First-principles data

Within r2SCAN meta-GGA, Gd(SO4)F (space group Pnma) is found to have a mean Bader basin volume (Gd) of 14.0 Å³, a mean Bader basin volume (S) of 3.4 Å³, a mean Bader basin volume (O) of 15.5 Å³ and a mean Bader basin volume (F) of 15.8 Å³.
MoSc3Na3O8 (space group C2/m) was studied in r2SCAN+U, where its formation energy equals -2.9 eV/atom.
uranium rhodium germanide (space group Pnma) was studied in r2SCAN meta-GGA, where its mean Bader charge (U) equals 1.48 e, its mean Bader charge (Rh) equals -1.01 e and its mean Bader charge (Ge) equals -0.47 e.
PuMnAg2O6 (space group P-1) was studied in r2SCAN+U, where its mean Bader basin volume (Ag) equals 16.5 Å³, its mean Bader basin volume (Mn) equals 7.7 Å³, its mean Bader basin volume (Pu) equals 13.0 Å³ and its mean Bader basin volume (O) equals 11.6 Å³.
Within r2SCAN meta-GGA, GaRh6Ni (space group C2/m) is found to have a states at the Fermi level of 0.90 per eV per atom.
Within r2SCAN+U+rVV10 shifted to the HSE06 gap, CoKBr2F (space group P21/m) is found to have a refractive index at 589 nm (at 23° from a) of 1.77, a refractive index at 589 nm (at 54° from c) of 1.82 and a refractive index at 589 nm (along b) of 1.87.
Al2ZnPdRh2Zr3 (space group Amm2) was studied in r2SCAN meta-GGA, where its elastic constant (C44) equals 62.2 GPa, its elastic constant (C55) equals 79.0 GPa and its elastic constant (C66) equals 71.4 GPa.
Within r2SCAN meta-GGA, Sn5Al2La5 (space group C2/m) is found to have a mean Bader basin volume (La) of 25.8 Å³, a mean Bader basin volume (Al) of 18.5 Å³ and a mean Bader basin volume (Sn) of 38.3 Å³.
AlYH6 (space group R-3m) was studied in r2SCAN meta-GGA, where its mean Bader basin volume (Y) equals 13.8 Å³, its mean Bader basin volume (Al) equals 4.3 Å³ and its mean Bader basin volume (H) equals 8.2 Å³.
Fe3Ca2O8 (space group P-1) was studied in r2SCAN+U, where its magnetic moment equals 0.0 μB/atom.
Within r2SCAN meta-GGA, ScAuSrSe3 (space group Cmcm) is found to have an electron mass (along a) of 0.48 m_e, an electron mass (along b) of 2.4 m_e and an electron mass (along c) of 2.9 m_e.
ZnCuTi2 (space group P4/mmm) was studied in r2SCAN meta-GGA, where its nearest neighbours (Ti–Cu) equals 2.74 Å and its nearest neighbours (Ti–Zn) equals 2.74 Å.
RbAgAuCl6 (space group P1) was studied in r2SCAN+rVV10, where its formation energy equals -0.9 eV/atom.
PuAg2Na2Te4 (space group C2/m) was studied in r2SCAN+rVV10, where its volume equals 28 Å³/atom.
SrUO8Se2 (space group P-1) was studied in r2SCAN meta-GGA, where its bulk modulus equals 33 GPa.
Within r2SCAN meta-GGA, SnAl2Pd8 (space group C2/m) is found to have a calculated band gap of 0.0 eV.
Within r2SCAN+rVV10, BiTl2RbBr6 (space group R3) is found to have a formation energy of -1.1 eV/atom.
Within r2SCAN meta-GGA, Ga3AuNi4 (space group P4/mmm) is found to have an electrons per atom (filled shells, Ga 4p) of 2.5 and a band centre from the Fermi level (filled shells, Ga 4p) of -4.65 eV.
ordered Cs0.5Li0.5Cl (space group C2/c) was studied in r2SCAN+rVV10 shifted to the HSE06 gap, where its refractive index at long wavelengths equals 1.61, its electronic permittivity equals 2.60, its refractive index at 589 nm equals 1.63, its birefringence at long wavelengths equals 0.006, its birefringence at 589 nm equals 0.006 and its Abbe number equals 51.
Within HSE06 hybrid DFT, Cs2ThW3O12 (space group R-3m) is found to have a calculated band gap of 3.5 eV.
CaNiO5As (space group P212121) was studied in r2SCAN+U, where its electron mass (along a) equals 0.62 m_e, its electron mass (along c) equals 0.87 m_e and its electron mass (along b) equals 1.3 m_e.
Within r2SCAN meta-GGA, the 121Sb Mössbauer effect in GaTb4SbS9 (space group Aea2) is found to have an isomer shift against InSb (Sb) of -4.55 mm/s, a quadrupole coupling (Sb) of 11.23 mm/s, a field gradient Vzz (Sb) of -25.6 ×10²¹ V/m² and a field gradient's asymmetry (Sb) of 0.65.
BaSr3Pd8 (space group R3m) was studied in r2SCAN meta-GGA, where its plasma frequency equals 2.54 eV, its rms Fermi velocity equals 4.11 ×10⁵ m/s, its resistivity times mean free path equals 37.6 ×10⁻¹⁶ Ω m², its lowest plasma frequency equals 2.52 eV, its highest plasma frequency equals 2.58 eV and its resistivity times mean free path along best axis equals 35.4 ×10⁻¹⁶ Ω m².
Zr3InN (space group R-3c) was studied in r2SCAN meta-GGA, where its reflectance (450 nm) equals 52 %, its reflectance (550 nm) equals 51 %, its reflectance (633 nm) equals 45 % and its reflectance (650 nm) equals 46 %.
Fe2AgSr2N3 (space group C2/c) was studied in HSE06 hybrid DFT, where its calculated band gap equals 1.3 eV.
Within r2SCAN meta-GGA, NiLa (space group Cmcm) is found to have a permittivity at 633 nm (ε1) of -2.3 and a permittivity at 633 nm (ε2) of 24.
PtRb2Te2 (space group Immm) was studied in r2SCAN+rVV10, where its shear modulus equals 10.3 GPa, its Young's modulus equals 27.5 GPa, its Poisson ratio equals 0.33, its density equals 6.01 g/cm³, its hydrostatic bulk modulus equals 25.9 GPa and its universal anisotropy index equals 9.2.
AuNiF5 (space group C2/c) was studied in r2SCAN+U, where its energy above hull equals 98 meV/atom, its density equals 6.40 g/cm³ and its formation energy with spin-orbit coupling equals -1.601 eV/atom.
Within r2SCAN+rVV10, TiAgTe3 (space group P21/m) is found to have a field gradient Vzz (Ag) of 3.73 ×10²¹ V/m², a field gradient's asymmetry (Ag) of 0.83, a field gradient Vzz (Ti) of -1.28 ×10²¹ V/m², a field gradient's asymmetry (Ti) of 0.38, a quadrupole coupling size (Ti) of 7.67 MHz and a highest NQR line (Ti) of 1.62 MHz.
SnFeMnTi (space group F-43m) was studied in r2SCAN meta-GGA, where its states at the Fermi level per eV per atom of its element (Ti 3d) equals 0.43, its states at the Fermi level per eV per atom of its element (Mn 3d) equals 0.36, its states at the Fermi level per eV per atom of its element (Fe 3d) equals 0.56, its states at the Fermi level per eV per atom of its element (Sn 5s) equals 0.018 and its states at the Fermi level per eV per atom of its element (Sn 5p) equals 0.12.
Within r2SCAN+rVV10, Ga2PbSe2S2 (space group Cccm) is found to have an electron density of states mass of 1.1 m_e, an effective density of conduction states at 300 K of 2.7e+19 per cm³, a distance to the next conduction band of 0.59 eV, a hole mass of 0.71 m_e, a hole density of states mass of 1.3 m_e and an effective density of valence states at 300 K of 3.7e+19 per cm³.
Within r2SCAN meta-GGA, OsNi3Ce2 (space group R-3m) is found to have a nearest neighbours (Ni–Ni) of 2.51 Å, a nearest neighbours (Ni–Os) of 2.61 Å and a nearest neighbours (Ce–Os) of 2.94 Å.